When the gas-phase reaction AlHBr2 → AlBr + HBr is calculated with ωB97M-V//PBE0-D3(BJ) (remark: this method missed its lab check), the molar reaction enthalpy at 298 K is 201.1 kJ mol⁻¹.
When yttrium-doped wurtzite Al0.75Sc0.25N (16.7% of cation sites) ((0001) thin film, in-plane biaxial strain -2%, one Al28Sc12Y8N48 quasirandom supercell, homogeneous ferroelectric switching along the path through the planar h-BN-like configuration) is calculated with DFT-PBEsol, the ½ΔP on switching, c-axis component is 111.4 μC cm⁻².
We ran DFT-r2SCAN on Cr on Si's site in beta-Si3N4 (P63/m) (net spin 3 μB at charge -1 and 4 μB at charge -2) (remark: such energies were too low in their lab check) and found that its photon energy of vertical emission on electron capture at charge -1, if radiative is 0.56 eV, its E_abs for electron photoemission to the conduction band from q = -2 (vertical) is 1.94 eV, its vertical emission energy for recombination of a valence band hole with the defect in charge state -2 is 3.05 eV and its vertical optical ionization energy, hole to the valence band, initial charge state -1 is 4.43 eV.
We ran LDA on r2SCAN+rVV10 geometries on an unsupported (100) nanosheet comprising 6 cationic layers of orthorhombic Pca21-HfO2 (polar axis along c, 2 NH3 adsorbed on each surface per 25 Å² cell) (remark: not checked against measurements) and found that its ΔE_bulk of the parent phase relative to the m-phase (P21/c) is 48.6 meV per cation.